DFT results

InBN2 (space group I-42d, tetragonal) by r2SCAN meta-GGA (remark: doubtful) => directionally averaged hole effective mass (harmonic mean) 0.485 m_e
MgRh2 (space group Fd-3m, cubic), point defect Pb_Mg, dopant: Pb, 25% by r2SCAN meta-GGA => N(E) within ~0.4 eV of EF 0.839 states/eV per atom
TaMoS2Se2 (space group Pmc2_1, orthorhombic), atomically thin sheet, N = 2 layers by r2SCAN+D3(BJ) => cleavage energy 0.47 J m-2
Mg3HgSSe3 (space group Pm, monoclinic) by MACE-MPA-0 (machine-learned potential) => K0 46 GPa
SrIrRh2Ga4 (space group R-3m, rhombohedral), neutral point defect Ir_Ga (13-fold site), 32 atoms per supercell by DFT (PBEsol) => N(E) within ~0.4 eV of EF 0.526 states/eV per atom
Au2ZnGa2 (space group P6_3/mmc, hexagonal), point defect Cu_Au, 1-in-12 replacement by r2SCAN meta-GGA => a-axis lattice constant 4.029 angstrom, c lattice constant 13.05 angstrom, ⟨dNN⟩ (dopant site, 8-fold coordination) 2.549 angstrom, volumetric strain based on volume per atom -1.308 %
Li4Ga4S4TeSe3 (space group P1, triclinic) by DFT (PBEsol) => atomic volume 22.0 Å³ per atom
Hf2Zn3 (space group Cmcm, orthorhombic), (001) face, 4.2 Å thin film by HISS => vacuum work function 3.96 eV
calcium scandate (CaSc2O4) (space group Cmcm, orthorhombic) by evGW@r2SCAN => computed Eg 5.91 eV
Ru7Co (space group P-6m2, hexagonal), (11-20) face, 4.0 Å thin film by DFT (PBEsol) => average nearest-neighbor distance ⟨dNN⟩ 2.424 angstrom, height difference between the highest and lowest nuclei in the film 2.459 angstrom, shortest nearest-neighbor distance 2.246 angstrom
Bi2Te3 (space group R3m), sheet, 2 layers by DFT-LDA (remark: doubtful) => electron affinity χ 4.74 eV; vs observed: Bi2Te3 (R-3m): electron affinity 5.2 eV
NaAg2TlSe2 (space group P-3m1, trigonal), point defect As_Se, 1-in-18 replacement by r2SCAN meta-GGA => a-axis lattice constant 4.481 angstrom, c lattice constant 8.397 angstrom, ⟨dNN⟩ (dopant site, 3-fold coordination) 2.553 angstrom, volumetric strain based on volume per atom -0.401 %
CrIr2Rh (space group I-4m2, tetragonal), neutral point defect Vac_Rh, 32 atoms per supercell by DFT-LDA => N(E) within ~0.4 eV of EF 1.068 states/eV per atom, spin polarization ratio near the Fermi energy 13.10 %, total magnetic moment per cell 8.074 Bohr magnetons, largest single-site spin moment (m_max) 1.077 Bohr magnetons
Ag4Cu4PO5 (space group C2, monoclinic), close dopant pair by r2SCAN meta-GGA (remark: doubtful: the cells may be in different spin or electronic states, so their differences needn't come from the stated change) => N(E) within ~0.4 eV of EF 0.141 states/eV per atom, total magnetic moment per cell 3.994 Bohr magnetons, pair interaction energy (negative = attractive) -2.456 eV
TiIr4Al5 (space group P4/mmm, tetragonal) by HSE06 hybrid DFT => computed Eg 0.00 eV
PtAu (space group Cmmm, orthorhombic), (100) face, 8.3 Å thin film by DFT (PBEsol) => vacuum work function 5.16 eV
chalcopyrite silver aluminium selenide, vanadium-for-Ag substitution, dopant: V, 25% by HSE06 hybrid DFT => computed maximum gap around the Fermi energy 0.963 eV, computed occupied-unoccupied gap 0.258 eV, total magnetic moment per cell 4 Bohr magnetons, largest single-site spin moment (m_max) 3.084 Bohr magnetons; vs observed: undoped AgAlSe2 (chalcopyrite, I-42d): band gap 2.55 eV
ThCd2 (space group P6/mmm, hexagonal) by BEEF-vdW => computed Eg 0.00 eV
PdSe (space group R3m), (11-20) surface, 5.3 Å film by rMS-RPBEl => computed Eg 0.00 eV; vs observed: PdSe (B34, P42/m): band gap 0.2 eV (polycrystal, thermal gap, n-type)
Pb3S2Se (space group Immm, orthorhombic) by r2SCAN meta-GGA => formation enthalpy -0.68 eV atom⁻¹
MgSc2Mn (space group P4/mmm, tetragonal), neutral point defect Sc_Mg, 32 atoms per supercell by DFT (PBEsol) => N(E) within ~0.4 eV of EF 1.070 states/eV per atom, spin polarization ratio near the Fermi energy -38.06 %, largest single-site spin moment (m_max) 1.196 Bohr magnetons
Sc4AgZn (space group P4/mmm, tetragonal), (101) face, 9.4 Å thin film by DFT (PBEsol) => γ_surf 1.52 J m-2
Cr3Fe3GeAs2 (space group P31m, trigonal), point defect Mn_Fe, 1-in-9 replacement by r2SCAN meta-GGA => N(E) within ~0.4 eV of EF 0.952 states/eV per atom, spin polarization ratio near the Fermi energy -6.47 %, total magnetic moment per cell 42.08 Bohr magnetons, largest single-site spin moment (m_max) 2.872 Bohr magnetons
D019 MoIr3 by TPSS => N(E) within ~0.4 eV of EF 0.639 states/eV per atom